{"compound": "TbOI", "space_group": "P4/nmm", "method": "r²SCAN+rVV10", "energy separation between the two highest valence bands [eV]": 0.00}